Simulation summary

formula & system & theory & remark & lower end of the Ru–Ru bond-length range [Å] & longest Ru-Ru bond distance [Å] & surface–adsorbate Ru–Al bond length [Å] \\
\hline
pristine Ru(0001) & surface Ru atom (bonded to 9 Ru, and to Al of the adsorbate; level with the adsorbate-free surface's top heavy atom) beside intact adsorbed AlMeCl2, surface concentration Γ = 0.99 nm⁻² & r²SCAN+rVV10 & at best metastable, as a reacted form is lower & 2.58 & 2.77 & 2.54 \\